* Ba₂NiRuSi₂ [P4̄m2, tetragonal], 99Ru Mössbauer spectroscopy: r2SCAN+rVV10 δ_IS (Ru, rel. to Ru metal) -0.21 mm/s, (V_xx − V_yy)/V_zz at the Ru site 0.00
* La6RuIr [R-3], 99Ru Mössbauer spectrum: r2SCAN δ_IS (Ru, rel. to Ru metal) 0.46 mm/s, nuclear quadrupole coupling constant of ruthenium 0.02 mm/s, main component V_zz of the EFG tensor at Ru 0.27 ×10²¹ V/m², (V_xx − V_yy)/V_zz at the Ru site 0.00